First-principles data

Calculations on Al4SnSe7 (Pmn21) with HSE yield a computed least direct gap of 3.14 eV, a computed band gap with spin-orbit coupling of 3.00 eV and a computed least direct gap with spin-orbit coupling of 3.09 eV.
Calculations on orthorhombic tungsten difluoride dioxide (WO₂F₂) (Cmcm) with HSE yield a computed least direct gap of 5.53 eV, a computed band gap with spin-orbit coupling of 4.02 eV and a computed least direct gap with spin-orbit coupling of 5.27 eV.
With HSE, we obtain for monoclinic PbRb₂Si₂O₇ (C2/c) a computed least direct gap of 3.72 eV, a computed band gap with spin-orbit coupling of 3.74 eV and a computed least direct gap with spin-orbit coupling of 3.74 eV.
With HSE, we obtain for Na2Os2O7 (Imma) a computed least direct gap of 0.82 eV.
Calculations on rhombohedral EuAgK₂Cl₆ (R3̄m) with HSE yield a computed least direct gap of 1.12 eV.
Calculations on rhombohedral PtRb₄O₂ (R3̄m) with HSE yield a computed least direct gap of 2.27 eV, a computed band gap with spin-orbit coupling of 2.03 eV and a computed least direct gap with spin-orbit coupling of 2.06 eV.
With HSE, we obtain for orthorhombic EuNH (Pnma) a computed least direct gap of 0.07 eV.
With HSE, we obtain for monoclinic CeNa₂SbTe₄ (P2/m) a computed least direct gap of 1.81 eV.